First-principles data

Ba2ZnF7 in C2/c; r²SCAN; mean Bader charge (Ba) 1.74 e; mean Bader charge (Zn) 1.63 e; mean Bader charge (F) -0.73 e
TaTi2O6 in P4_2nm; r²SCAN+U; mean Bader charge (Ti) 2.27 e; mean Bader charge (Ta) 3.05 e; mean Bader charge (O) -1.27 e
SrGa2P4O14 in P-1; r²SCAN; mean Bader charge (Sr) 1.72 e; mean Bader charge (Ga) 2.14 e; mean Bader charge (P) 3.89 e; mean Bader charge (O) -1.54 e
LaMg2Si2 in I4/mmm; r²SCAN; mean Bader charge (La) 1.39 e; mean Bader charge (Mg) 1.50 e; mean Bader charge (Si) -2.20 e
C18H12N2O2 in P-1; r²SCAN+rVV10; mean Bader charge (C) 0.19 e; mean Bader charge (H) 0.14 e; mean Bader charge (O) -1.25 e; mean Bader charge (N) -1.31 e
C13H12N2O3 in P-1; r²SCAN+rVV10; mean Bader charge (C) 0.39 e; mean Bader charge (H) 0.10 e; mean Bader charge (O) -1.19 e; mean Bader charge (N) -1.34 e
Ga2La3Si2 in C2/m; r²SCAN; mean Bader charge (La) 1.30 e; mean Bader charge (Ga) -0.74 e; mean Bader charge (Si) -1.21 e
fluorite-type barium fluoride; r²SCAN; mean Bader charge (Ba) 1.72 e; mean Bader charge (F) -0.86 e
Mg5Y2 in Ibam; r²SCAN; mean Bader charge (Y) 1.12 e; mean Bader charge (Mg) -0.45 e
ZnAg3Sr6 in P2_1/m; r²SCAN; mean Bader charge (Sr) 1.14 e; mean Bader charge (Ag) -1.74 e; mean Bader charge (Zn) -1.60 e
YOsPO in P4/nmm; r²SCAN; mean Bader charge (Y) 2.15 e; mean Bader charge (Os) -0.29 e; mean Bader charge (P) -0.44 e; mean Bader charge (O) -1.43 e
C7H7ClCuN in P21/c; r²SCAN+rVV10; mean Bader charge (N) -1.33 e; mean Bader charge (H) 0.08 e; mean Bader charge (Cu) 0.76 e; mean Bader charge (C) 0.10 e; mean Bader charge (Cl) -0.67 e
Na2KRbI4 in P2/m; r²SCAN+rVV10; mean Bader charge (Rb) 0.81 e; mean Bader charge (K) 0.83 e; mean Bader charge (Na) 0.87 e; mean Bader charge (I) -0.84 e
Co12Pr2P7 in P-6; r²SCAN; mean Bader charge (Pr) 1.53 e; mean Bader charge (Co) 0.15 e; mean Bader charge (P) -0.70 e
C14H13CoNO7 in P-1; r²SCAN+rVV10; mean Bader charge (N) -1.29 e; mean Bader charge (H) 0.25 e; mean Bader charge (Co) 1.47 e; mean Bader charge (C) 0.38 e; mean Bader charge (O) -1.26 e
Ag2ScCa in P4/mmm; r²SCAN; mean Bader charge (Ca) 1.33 e; mean Bader charge (Sc) 1.54 e; mean Bader charge (Ag) -1.43 e
Sr4SnSe5 in I4; r²SCAN+rVV10; mean Bader charge (Sr) 1.50 e; mean Bader charge (Sn) 0.91 e; mean Bader charge (Se) -1.39 e
Zr2Rh2BiAs in Pm; r²SCAN; mean Bader charge (Zr) 1.66 e; mean Bader charge (Rh) -1.15 e; mean Bader charge (Bi) -0.34 e; mean Bader charge (As) -0.68 e
Cr3Hf2Si4 in P2_1/c; r²SCAN; mean Bader charge (Hf) 1.45 e; mean Bader charge (Cr) 0.46 e; mean Bader charge (Si) -1.07 e
Ni3La2Si2 in C2/m; r²SCAN; mean Bader charge (La) 1.22 e; mean Bader charge (Ni) -0.60 e; mean Bader charge (Si) -0.32 e
SnCuSbTe3 in P2_1/m; r²SCAN+rVV10; mean Bader charge (Cu) 0.17 e; mean Bader charge (Sn) 0.65 e; mean Bader charge (Sb) 0.58 e; mean Bader charge (Te) -0.47 e
ZnIn2Ga2 in P4/mbm; r²SCAN; mean Bader charge (Zn) -0.05 e; mean Bader charge (In) 0.17 e; mean Bader charge (Ga) -0.14 e
Sn3Ir2RhSc3 in P-62m; r²SCAN; mean Bader charge (Sc) 1.61 e; mean Bader charge (Rh) -1.22 e; mean Bader charge (Ir) -1.83 e; mean Bader charge (Sn) 0.02 e
Ba2InRuO6 in P-3m1; r²SCAN; mean Bader charge (Ba) 1.61 e; mean Bader charge (In) 1.97 e; mean Bader charge (Ru) 2.10 e; mean Bader charge (O) -1.22 e
CaMg8Cu4 in I4/mmm; r²SCAN; mean Bader charge (Ca) 1.30 e; mean Bader charge (Mg) 1.20 e; mean Bader charge (Cu) -2.71 e
Ir3RuNb4 in Pmmm; r²SCAN; mean Bader charge (Nb) 1.19 e; mean Bader charge (Ru) -0.80 e; mean Bader charge (Ir) -1.33 e
Ti5VZn2 in I4/mmm; r²SCAN; mean Bader charge (Ti) 0.58 e; mean Bader charge (V) -0.89 e; mean Bader charge (Zn) -1.00 e
C15H15NO4 in P-1; r²SCAN+rVV10; mean Bader charge (C) 0.26 e; mean Bader charge (H) 0.15 e; mean Bader charge (O) -1.21 e; mean Bader charge (N) -1.25 e
Gd2Ge2O7 (gadolinium pyrogermanate) in C2/m; r²SCAN; mean Bader charge (Gd) 2.23 e; mean Bader charge (Ge) 2.51 e; mean Bader charge (O) -1.36 e
Zr2Rh3Ga9 in Cmcm; r²SCAN; mean Bader charge (Zr) 1.47 e; mean Bader charge (Rh) -1.12 e; mean Bader charge (Ga) 0.05 e
Ga2Y in P6/mmm; r²SCAN; mean Bader charge (Y) 1.65 e; mean Bader charge (Ga) -0.82 e
ordered ZrSb0.5P0.5 in P6_3/mmc; r²SCAN; mean Bader charge (Zr) 1.59 e; mean Bader charge (Sb) -1.27 e; mean Bader charge (P) -1.91 e